DFT results

Within HSE06, without spin-orbit coupling, diamond cubic elemental silicon (space group Fd3̄m, cubic) is found to have a calculated band gap in the photodiode of 1.14 eV.
monoclinic SbO₂F (space group Cc, monoclinic) was studied in r2SCAN meta-GGA, where its net moment equals 0.00 μB/atom.
trigonal RuIr₂ (space group P3̄m1, trigonal) was studied in r2SCAN meta-GGA, where its shear modulus equals 242 GPa and its Young's modulus equals 595 GPa.
CaNdAl3O7 (space group Cmm2) was studied in r2SCAN meta-GGA (remark: 4f moments left out), where its net moment equals 0.00 μB/atom.
tetragonal lithium yttrium fluoride was studied in r2SCAN meta-GGA, where its net moment equals 0.00 μB/atom.
NaZn2InTe4 (space group I-42m) was studied in HSEsol, where its static permittivity equals 9.5.
Ca2Sn2AsP3 (space group C2) was studied in r²SCAN+rVV10, where its net moment equals 0.00 μB/atom.
Within r2SCAN meta-GGA, the (310) facet of tetragonal pentamolybdenum trisilicide is found to have a surface energy of 2.68 J/m2.
Within r2SCAN meta-GGA, delta-Ce₁₁O₂₀ is found to have an energy of formation of -3.75 eV/atom.
trigonal Mg₂SCl₂ (space group P3̄m1, trigonal) was studied in r2SCAN meta-GGA, where its electronic permittivity by r2SCAN equals 3.27.
HgZnSeS (space group R3m) was studied in r²SCAN+rVV10, where its shear modulus equals 20 GPa and its Young's modulus equals 54 GPa.
Within r²SCAN, with independent particles, rhombohedral La₂SnSe (space group R3̄m, rhombohedral) is found to have a film's extinction coefficient k at 365 nm of 1.62 and a film's refractive index n at 365 nm of 2.25.
NiRhSn4 (space group P4/mmm) was studied in r2SCAN meta-GGA, where its phonon-limited resistivity at 300 K along the best direction in r2SCAN equals 12.80 μΩ cm, its ratio of the highest to the lowest resistivity by direction in r2SCAN equals 1.41, its phonon-limited resistivity at 77 K by Ziman's formula in r2SCAN equals 2.53 μΩ cm, its rise of the phonon-limited resistivity with temperature at 300 K in r2SCAN equals 0.353 % per K, its Drude lifetime of the electrons at 300 K in r2SCAN equals 12.3 fs and its plasma energy in r2SCAN equals 5.30 eV.
Within HSE06 hybrid DFT, orthorhombic K₃AsSe₄ (space group Pnma, orthorhombic) is found to have a volume of 33.2 Å³/atom.
SrErAl3SiO3N4 (space group P63mc) was studied in r²SCANh, where its energy of formation equals -2.36 eV/atom.
orthorhombic CsLa₂AgS₄ (space group Cmcm, orthorhombic) was studied in the Bethe-Salpeter equation for an X-ray absorption spectrum (on r²SCAN's bands) (remark: at one of S's 3 sites), where its cross-section at the first peak of the S K edge by the Bethe-Salpeter equation equals 0.20 Mb.
Within HSE06 hybrid DFT, rhombohedral Sr₂Zr₇O₁₆ (space group R3̄, rhombohedral) is found to have an electronic permittivity of 4.19, a lowest optical vibration at Γ of 107 cm⁻¹ and a highest vibration at Γ, with the longitudinal shift of 786 cm⁻¹.
orthorhombic Sc₄CO (space group Imma, orthorhombic) was studied in r2SCAN meta-GGA, where its net moment equals 0.00 μB/atom.
6H hexagonal perovskite Ba₃SrTa₂O₉ was studied in r2SCAN meta-GGA, where its energy of formation equals -3.27 eV/atom.
Within r2SCAN meta-GGA, the (011̄2) facet of trigonal Sr₃NiOs₂O₉ (space group P3̄m1, trigonal) is found to have an ionization energy of 4.14 eV.
Within G0W0@r²SCAN, NbWNi6 (space group Pmm2) is found to have a lifetime of electrons at 2 eV by G0W0 of 7.1 fs, an inelastic mean free path of electrons at 2 eV by G0W0 of 1.4 nm, an inelastic mean free path of electrons at 5 eV by G0W0 of 1.2 nm, a lifetime of holes at 2 eV by G0W0 of 3.8 fs and an inelastic mean free path of holes at 2 eV by G0W0 of 0.5 nm.
Within r2SCAN meta-GGA, tetragonal MnNiAl₂ (space group P4/mmm, tetragonal) is found to have a shear modulus of 77 GPa and a Young's modulus of 188 GPa.
In2GeTe6 (space group C2/c) was studied in r2SCAN meta-GGA, where its electronic permittivity equals 11.03.
monoclinic Y₆C₃Te₂ (space group C2/m, monoclinic) was studied in r2SCAN meta-GGA, where its energy of formation equals -0.92 eV/atom.
Within r2SCAN meta-GGA, the (10-10) surface of Lu6PtBi2 (space group P-62m) is found to have a surface energy of 0.89 J/m2.
Within r2SCAN meta-GGA, triclinic BaNb₄O₁₀ (space group P1, triclinic) is found to have an energy of formation of -2.93 eV/atom.
trigonal Ni₂Se₃ (space group P3̄1c, trigonal) was studied in r²SCAN+rVV10, from the Fermi surface, where its mean plasma frequency equals 2.69 eV.
Ta2Mo (space group I4/mmm) was studied in the Boltzmann equation for a metal (on r²SCAN's electron-phonon coupling, with PBEsol's spin-orbit correction), where its mean free path of electrons at 300 K in r2SCAN, with any correction for spin-orbit coupling equals 6.4 nm, its phonon-limited resistivity at 300 K in r2SCAN, with any correction for spin-orbit coupling equals 13.84 μΩ cm, its resistivity at 300 K of a square wire 8 nm wide in r2SCAN, with any correction for spin-orbit coupling equals 18.9 μΩ cm, its Drude lifetime of the electrons at 300 K in r2SCAN, with any correction for spin-orbit coupling equals 8.5 fs, its ratio of the highest to the lowest resistivity by direction equals 2.18 and its phonon-limited resistivity at 300 K along the best direction equals 11.34 μΩ cm.
Within r2SCAN meta-GGA, chalcopyrite lithium aluminum ditelluride is found to have a shear modulus of 15 GPa and a Young's modulus of 38 GPa.
tetragonal Hf₃Ir (space group I4̄2m, tetragonal) was studied in r2SCAN meta-GGA, where its density equals 15.03 g/cm³, its energy above competing phases equals 28 meV/atom, its cohesive energy equals 7.13 eV/atom and its states at Fermi level equals 0.95 per eV per atom.
Within r2SCAN meta-GGA, ZnAlSbTe (space group Pca21) is found to have a volume of 29.0 Å³/atom.
Within r2SCAN meta-GGA, hexagonal Re₃Rh (space group P6₃/mmc, hexagonal) is found to have a density of 19.09 g/cm³, an energy above competing phases of -52 meV/atom, a cohesive energy of 7.19 eV/atom and a states at Fermi level of 0.85 per eV per atom.